Computed values

r²SCAN+rVV10 predicts that a trigonal Ta₂C (0001)/tetragonal Cu₂ZnGeS₄ (001) stack (remark: this method failed a lab check: work of separation) has a work of separation of 3.22 J/m².

r²SCAN+rVV10 predicts that a cubic Cu (111)/cubic InAs (110) stack, fit 2 has a shortest distance across of 2.43 Å and an interface dipole of 0.540 eV.

r²SCAN+rVV10 predicts that In(101) on Al2O3(11−20) (corundum structure) has a spacing of 2.36 Å.

r²SCAN gives Sn₂CuCoSc₂ [Pmc2₁] a density of 6.62 g/cm³, an energy above competing phases of 67 meV/atom, a cohesive energy of 4.34 eV/atom and a states at Fermi level of 0.27 per eV per atom.